lithium disilicate (Pbcn), for T = 600 K by r2SCAN => cutoff frequency for 50% of the phonon heat transport in 100 nm grains 103 cm⁻¹, cutoff frequency for 90% of the phonon heat transport in 100 nm grains 436 cm⁻¹